rev-vdW-DF2 on r2SCAN+rVV10 geometries predicts that isolated K atom on free-standing monolayer octahedral (1T) PtSe$_2$ with one Pt site vacant (remark: not checked against measurements; the highest hop lies on one face, not in the crossing) has a crossing barrier from the upper face to the lower face, with the landed adatom as initial state of 1.22 eV and a through-sheet diffusion barrier from below, starting at the landing site of 1.43 eV.